At the r²SCAN level, an O atom (bonded to 1 In, 1 Ga and 1 Zn; 2.91 Å from the defect) at interstitial H (charge -1; as H on metal; nearest metals Ga at 1.5 Å, Ga at 3.2 Å and In at 4.0 Å) in low-density amorphous InGaZnO<sub>4</sub> (4.75 g/cm³) (remark: not checked against measurements; a learned potential made the glass; usually not the lowest form at this charge; without the cell's charged background, about 0.2 eV higher per unit of positive charge; with the core hole its sign may differ) shows an O 1s XPS binding energy shift (initial-state approximation) referenced to the mean of all O sites in the defect-free film of -0.44 eV and an O 1s BE shift (initial state only, same atom, defective minus pristine) of -0.15 eV. According to r²SCAN, an O atom (bonded to 1 In and 2 Ga; 2.95 Å from the defect) at interstitial H (charge -1; as H on metal; nearest metals Ga at 1.6 Å, Ga at 2.9 Å, Ga at 3.1 Å, In at 3.2 Å and In at 3.2 Å) in non-crystalline In–Ga–Zn oxide with [In]:[Ga]:[Zn] = 1:4:1 (remark: not checked against measurements; a learned potential made the glass; usually not the lowest form at this charge; includes a lasting rearrangement of the glass; without the cell's charged background, about 0.2 eV higher per unit of positive charge; with the core hole its sign may differ) has an O 1s XPS binding energy shift (initial-state approximation) referenced to the mean of all O sites in the defect-free film of 0.48 eV and an O 1s BE shift (initial state only, same atom, defective minus pristine) of 0.00 eV. According to r²SCAN, an O atom (bonded to 2 Ga and 2 Zn; 3.26 Å from the defect) at an O vacancy holding two H (charge +2; as one H on metal and a hydroxyl; the missing O was bonded to 1 Ga and 3 Zn; nearest metals Ga at 1.9 Å, Zn at 1.9 Å, Zn at 2.1 Å, Zn at 2.8 Å and Zn at 3.3 Å) in amorphous Ga-Zn oxide (Ga:Zn = 1:2) (remark: not checked against measurements; a learned potential made the glass; without the cell's charged background, about 0.2 eV higher per unit of positive charge; with the core hole its sign may differ) has an O 1s XPS binding energy shift (initial-state approximation) referenced to the mean of all O sites in the defect-free film of 0.95 eV and an O 1s BE shift (initial state only, same atom, defective minus pristine) of 0.30 eV. At the r²SCAN level, an O atom (bonded to 1 Ga and 3 Zn; 2.80 Å from the defect) at interstitial H (charge -1; as H on metal; nearest metals Zn at 1.7 Å, In at 2.0 Å, Ga at 2.9 Å, Zn at 2.9 Å and Zn at 3.2 Å) in non-crystalline In–Ga–Zn oxide with [In]:[Ga]:[Zn] = 3:1:2 (remark: not checked against measurements; a learned potential made the glass; usually not the lowest form at this charge; without the cell's charged background, about 0.2 eV higher per unit of positive charge; with the core hole its sign may differ) shows an O 1s XPS binding energy shift (initial-state approximation) referenced to the mean of all O sites in the defect-free film of 0.48 eV and an O 1s BE shift (initial state only, same atom, defective minus pristine) of -0.23 eV.